Calculated properties

At the DD-RSH-CAM with spin-orbit coupling level, PbBrCl (space group Pnma) shows a calculated energy band gap of 4.3 eV. At the r²SCAN+rVV10 level, monoclinic Rb3(OH)3·2H2O (space group Pm) shows a calculated energy band gap of 4.5 eV. At the r2SCAN level, hexagonal Cu1 Gd1 P3 Zn2 (space group P6_3/mmc) shows a calculated energy band gap of 0.0 eV. At the r²SCAN+rVV10 level, tetragonal H6 Th2 Y1 (space group I4/mmm) shows a calculated energy band gap of 0.0 eV. At the HSE06 level, orthorhombic N3 Th1 Ti1 (space group Pbam) shows a calculated energy band gap of 1.2 eV. At the DD-r²SCANH with spin-orbit coupling level, Au3AsSe3 (space group R3c) shows a calculated energy band gap of 1.7 eV. According to PBE, monoclinic Ag1 O3 V1 (space group C2) has a calculated energy band gap of 1.9 eV. According to r²SCAN+rVV10, tetragonal Ca1 Mn2 N2 (space group I4/mmm) has a calculated energy band gap of 0.4 eV. According to r²SCAN+D3, orthorhombic Al2 Si4 Sr1 (space group Cmc2_1) (no spin) has a calculated energy band gap of 0.0 eV. According to r²SCAN+U, FeNb2O6 (space group P42/mnm) has a calculated energy band gap of 1.4 eV. Measurements on FeNb2O6 (columbite, Pbcn) find a band gap of 2.08 eV (Fe2+ to Nb5+ charge transfer). At the rev-vdW-DF2 level, CsGaBr3 (space group Fm-3m) shows a calculated energy band gap of 0.5 eV. According to PBEsol, cubic H3 Hg1 Ti3 (space group Pm-3n) has a calculated energy band gap of 0.0 eV.